Computed values

According to MGGAC, CrMo2N5W2 (P3m1, no. 156) (under an applied pressure of 10 GPa) has a density of states within about 0.4 eV of the Fermi level of 0.659 states/eV per atom.
At the HSE level, Hf3MnPd12 (P4/mmm, no. 123) shows a density of states within about 0.4 eV of the Fermi level of 0.188 states/eV per atom, a spin polarisation near the Fermi level of 1.78 % and a largest spin moment on one atom of 4.569 μB.
At the MGGAC level, AlAsB5P5 (P3m1, no. 156) (uniaxial strain ε = -3% along [11-20]) shows a density of states within about 0.4 eV of the Fermi level of 0.074 states/eV per atom.
At the HSE level, AsCo2MgP (Fmm2, no. 42) (ordered variant in I4mm) shows a density of states within about 0.4 eV of the Fermi level of 0.410 states/eV per atom.
According to vdW-DF-cx, Cd3Al2O6 (R3m) has a density of states within about 0.4 eV of the Fermi level of 0.189 states/eV per atom.
At the LAK level, RuCu3Al8 (C222) shows a density of states within about 0.4 eV of the Fermi level of 0.367 states/eV per atom.
At the GGA-PBEsol level, Hg7S6Te (R-3m, no. 166) shows a density of states within about 0.4 eV of the Fermi level of 0.385 states/eV per atom.
According to optB88-vdW, CaGaPb (P63/mmc, no. 194) has a density of states within about 0.4 eV of the Fermi level of 0.168 states/eV per atom.
According to HSE12, GaHf4S8 (F-43m, no. 216) has a density of states within about 0.4 eV of the Fermi level of 0.315 states/eV per atom.
At the BEEF-vdW level, IrPbRhSc3 (I4/mmm, no. 139) (I4/mmm ordering, 80% unlike pairs) shows a density of states within about 0.4 eV of the Fermi level of 0.604 states/eV per atom.
According to HSE, BaLaO8P2 (P-3m1, no. 164) has a density of states within about 0.4 eV of the Fermi level of 0.690 states/eV per atom.
At the r²SCAN level, DyPtSb (I-4m2, no. 119) (under an applied pressure of 3 GPa) shows a density of states within about 0.4 eV of the Fermi level of 1.175 states/eV per atom and a largest spin moment on one atom of 4.708 μB.
According to GGA-PBEsol, Ni3Se4V (P-42m, no. 111) has a density of states within about 0.4 eV of the Fermi level of 0.856 states/eV per atom and an energy relative to the P-43m order of 101.8 meV/atom.
According to AM05, NiSi (Pmmn) has a density of states within about 0.4 eV of the Fermi level of 0.281 states/eV per atom.
According to r²SCAN, Sc4SiPS2 (F222) has a density of states within about 0.4 eV of the Fermi level of 0.237 states/eV per atom.
At the r²SCAN level, CrN6Nb3Zr2 (P3m1, no. 156) (AFM stacking of FM (0001) layers) shows a density of states within about 0.4 eV of the Fermi level of 0.394 states/eV per atom, a largest spin moment on one atom of 2.508 μB and an energy relative to the ferromagnetic start of -5.27 meV per Cr atom.
According to GGA-PBEsol, Co3Nb4Ni3Ti2 (Pm, no. 6) has a density of states within about 0.4 eV of the Fermi level of 1.251 states/eV per atom.
At the MS-B86bl level, AlCo3Ga2 (I4/mmm, no. 139) (I4/mmm ordering, 67% unlike pairs) shows a density of states within about 0.4 eV of the Fermi level of 0.554 states/eV per atom.
According to vdW-DF2, CoN5Zr4 (I4/m, no. 87) (NSP calculation) has a density of states within about 0.4 eV of the Fermi level of 0.602 states/eV per atom.
At the rev-vdW-DF2 level, TiNbSe2Te2 (C2/m) shows a density of states within about 0.4 eV of the Fermi level of 0.743 states/eV per atom.
According to HSE, Ag4BaMg6 (P-6m2, no. 187) (shear strain of +6.75% between the [11-20] and [0001] directions) has a density of states within about 0.4 eV of the Fermi level of 0.424 states/eV per atom.
According to WC, Ba3CuFe2O8 (Pmmm, no. 47) has a density of states within about 0.4 eV of the Fermi level of 0.269 states/eV per atom, a spin polarisation near the Fermi level of -22.59 % and a largest spin moment on one atom of 3.119 μB.
According to r²SCAN, Cd4Sn4Se7Te (Pmm2) (on the lattice of Cd4Zn4Se7Te) has a density of states within about 0.4 eV of the Fermi level of 0.295 states/eV per atom.
At the optB86b-vdW level, In2NiPd (Pmmm, no. 47) (ordered variant in Pmmm) shows a density of states within about 0.4 eV of the Fermi level of 0.427 states/eV per atom.
According to GGA-PBEsol, Lu2NO (Imma, no. 74) has a density of states within about 0.4 eV of the Fermi level of 0.217 states/eV per atom and an energy relative to the R-3m order of 14.50 meV/atom.
At the GGA-PBEsol level, FePTa4 (P4/mcc, no. 124) (under biaxial strain of +1.2% in the (001) plane) shows a density of states within about 0.4 eV of the Fermi level of 0.869 states/eV per atom, an energy relative to the unstrained cell of 5.753 meV/atom and a mean in-plane stress, positive in tension of 4.881 GPa.
At the PBEsol+SOC level, AsCaCu4Sb (Cmmm, no. 65) (under an applied pressure of 12 GPa) shows a density of states within about 0.4 eV of the Fermi level of 0.235 states/eV per atom.
At the r²SCAN level, C4Hf2MoSi (P3m1, no. 156) (P3m1 ordering, 20% unlike pairs) shows a density of states within about 0.4 eV of the Fermi level of 0.339 states/eV per atom and an energy relative to the P3m1 order with 40% unlike pairs of 9.169 meV/atom.
At the r²SCAN level, FePt5 (Cmmm) (spins alternating (110) planes) shows a density of states within about 0.4 eV of the Fermi level of 0.857 states/eV per atom and a largest spin moment on one atom of 3.518 μB.
According to r2SCAN+rVV10, Sn3Ta2Te10 (P-3m1, no. 164) has a density of states within about 0.4 eV of the Fermi level of 0.490 states/eV per atom.
According to GGA-PBEsol, Al3Fe2Sn (Fd-3m, no. 227) has a density of states within about 0.4 eV of the Fermi level of 0.714 states/eV per atom, a shear modulus (Hill average) of 45.91 GPa, a Young's modulus (Hill average) of 123.9 GPa, an elastic constant C11 of 241.4 GPa, an elastic constant C12 of 84.42 GPa and an elastic constant C44 of 31.57 GPa.
At the GGA-PBEsol level, Al6S2Se3 (R-3m, no. 166) (remark: doubtful: it relaxed to a cell whose proportions differ from the given one's by over 8%) shows a density of states within about 0.4 eV of the Fermi level of 0.260 states/eV per atom.